* a-InGaZnO4 at a low density of 5.53 g/cm³, O atom (bonded to 1 In, 1 Ga and 1 Zn; 3.77 Å from the defect) at an O vacancy (charge +2; the missing O was bonded to 3 In and 1 Ga; nearest metals Ga at 2.1 Å, In at 2.4 Å, In at 2.4 Å, In at 2.6 Å and In at 3.1 Å): DFT (r2SCAN) (remark: such values missed their lab check; a learned potential made the glass) ¹⁷O QCC (C_Q) 5.54 MHz, EFG tensor asymmetry 0.69